Computed values

Within PBE0-D3(BJ)//ωB97X-D3(BJ), gaseous Cr(C6H6)⁻ (sextet, in loosely held pieces, anion of: (benzene)chromium) is found to have an electronic energy of the octet relative to the sextet of 0.65 eV.